DFT results

Calculations on Si replacing C (next to 2 Ti and 4 Zr) in ZrTi₂C₃ (zirconium titanium carbide) (I4/mmm) (1 of 15 replaced) with HSE06 yield a density of states N(E) averaged over approximately EF ± 0.4 eV of 0.114 states/eV per atom. With r2SCAN+SOC, we obtain for As replacing Si in Mg₃Si₂ (magnesium silicide) (P4/mbm) (1 of 16 replaced) a density of states N(E) averaged over approximately EF ± 0.4 eV of 0.284 states/eV per atom.